## a single Ag adatom at an A step (with a square microfacet) of Ti(0001)
transition-state theory on RPBE with PBEsol's prefactor results
remark: the same calculation in r2SCAN+rVV10 missed its lab check on barriers; only a scale, as the barrier is under 3 kT
terrace diffusion hop rate per path at 25 °C: 2.4e+11 s⁻¹
terrace diffusion hop rate per path at 100 °C: 3.5e+11 s⁻¹
terrace diffusion hop rate per path at 250 °C: 5.4e+11 s⁻¹
terrace diffusion hop rate per path at 400 °C: 6.8e+11 s⁻¹

## single Ta adatom at a close-packed step of Pt(100)
transition-state theory on RPBE with r2SCAN+rVV10's prefactor results
remark: the same calculation in r2SCAN+rVV10 missed its lab check on barriers; the adatom is metastable, as it's lower once it enters or rearranges the surface
terrace diffusion hop rate per path at 25 °C: 1.7e-21 s⁻¹
terrace diffusion hop rate per path at 100 °C: 7.9e-15 s⁻¹
terrace diffusion hop rate per path at 250 °C: 3.2e-07 s⁻¹
terrace diffusion hop rate per path at 400 °C: 0.0053 s⁻¹

## single Pt adatom at a close-packed step of Ta(110)
transition-state theory on r2SCAN+rVV10 with PBEsol's prefactor results
remark: this method missed its lab check on barriers; the program warned about an electronic state; the slab's magnetism may be an artefact
terrace diffusion hop rate per path at 25 °C: 1.9 s⁻¹
terrace diffusion hop rate per path at 100 °C: 440 s⁻¹
terrace diffusion hop rate per path at 250 °C: 220000 s⁻¹
terrace diffusion hop rate per path at 400 °C: 6.9e+06 s⁻¹

## single Mg adatom at a close-packed step of Al(100)
transition-state theory on PBEsol with r2SCAN+rVV10's prefactor results
remark: the same calculation in r2SCAN+rVV10 missed its lab check on barriers
terrace diffusion hop rate per path at 25 °C: 830000 s⁻¹
terrace diffusion hop rate per path at 100 °C: 2.1e+07 s⁻¹
terrace diffusion hop rate per path at 250 °C: 8.1e+08 s⁻¹
terrace diffusion hop rate per path at 400 °C: 6.2e+09 s⁻¹

## single Zn adatom at an A step (with a square microfacet) of Ru(0001)
transition-state theory on PBEsol results
remark: the same calculation in r2SCAN+rVV10 missed its lab check on barriers; only a scale, as the barrier is under 3 kT
terrace diffusion hop rate per path at 100 °C: 9.4e+10 s⁻¹
terrace diffusion hop rate per path at 250 °C: 2.2e+11 s⁻¹
terrace diffusion hop rate per path at 400 °C: 3.6e+11 s⁻¹

## a single Ti adatom at an A step (with a square microfacet) of Co(0001)
transition-state theory on RPBE results
remark: the same calculation in r2SCAN+rVV10 missed its lab check on barriers; only a scale, as the barrier is under 3 kT
terrace diffusion hop rate per path at 400 °C: 1.7e+11 s⁻¹

## single Co adatom at a close-packed step of Ag(100)
transition-state theory on RPBE with r2SCAN+rVV10's prefactor results
remark: the same calculation in r2SCAN+rVV10 missed its lab check on barriers
terrace diffusion hop rate per path at 25 °C: 1000 s⁻¹
terrace diffusion hop rate per path at 100 °C: 86000 s⁻¹
terrace diffusion hop rate per path at 250 °C: 1.3e+07 s⁻¹
terrace diffusion hop rate per path at 400 °C: 2.1e+08 s⁻¹